DFT results

With r²SCAN, we obtain for velikite (SnHgCu₂S₄) (under uniaxial strain of +2% in the [110] direction) (remark: without LO-TO splitting) a highest zone-center phonon frequency of 340 cm⁻¹.
Calculations on PtPdSn4 (space group P4/mmm) with PET-OMAD-S (machine-learned potential) (remark: without LO-TO splitting) yield a highest zone-center phonon frequency of 161 cm⁻¹.
Calculations on SnSi3 (space group P3m1) with r²SCAN (remark: without LO-TO splitting) yield a highest zone-center phonon frequency of 467 cm⁻¹.
With PBEsol, we obtain for cubic SnTiBa₂Se₆ (space group Fm3̄m) (remark: without LO-TO splitting) a highest zone-center phonon frequency of 232 cm⁻¹.
With MACE-MPA-0 (machine-learned potential), we obtain for monoclinic TiSrBaS₄ (space group P2₁/m) (remark: without LO-TO splitting) a highest zone-center phonon frequency of 462 cm⁻¹.
Calculations on trigonal ordered CaZn₂S₂.₅Se₀.₅ (space group P3m1) with PBEsol (remark: without LO-TO splitting) yield a highest zone-center phonon frequency of 381 cm⁻¹.
Calculations on WPd2Ag (space group P4/mmm) with PBEsol (remark: without LO-TO splitting) yield a highest zone-center phonon frequency of 215 cm⁻¹.
Calculations on CaMnCr4Se8 (space group F-43m) with HSE06 (remark: without LO-TO splitting) yield a highest zone-center phonon frequency of 289 cm⁻¹.
Calculations on monoclinic SnHfO₄ (space group C2/c) ((100) in-plane biaxial strain of +1.5%, no out-of-plane cell relaxation) with r²SCAN (remark: without LO-TO splitting) yield a highest zone-center phonon frequency of 709 cm⁻¹.
With HSE06, we obtain for hexagonal Ni₂W (space group P6/mmm) (remark: without LO-TO splitting) a highest zone-center phonon frequency of 324 cm⁻¹.
Calculations on rhombohedral RuTi₂Zr₂ (space group R3̄m) with MACE-MPA-0 (machine-learned potential) (remark: without LO-TO splitting) yield a highest zone-center phonon frequency of 189 cm⁻¹.
With r²SCAN, we obtain for Hf2Ge (space group I4/mcm) (remark: without LO-TO splitting) a highest zone-center phonon frequency of 251 cm⁻¹.
With PBEsol, we obtain for Al3InS4Se2 (space group Cm) (remark: without LO-TO splitting) a highest zone-center phonon frequency of 478 cm⁻¹.
Calculations on cubic niobium stannide with PET-OMat-S (machine-learned potential) (remark: without LO-TO splitting) yield a highest zone-center phonon frequency of 190 cm⁻¹.
With Stillinger-Weber (force field), we obtain for trigonal Zn₄Cd₂S₃Se₃ (space group P3m1) ((101̄0)-plane biaxial strain: -0.5%) (remark: without LO-TO splitting) a highest zone-center phonon frequency of 435 cm⁻¹.
With rVV10, we obtain for W3S2Se4 (space group P3m1) (on the lattice of Pt3S2Se4) (remark: without LO-TO splitting) a highest zone-center phonon frequency of 290 cm⁻¹.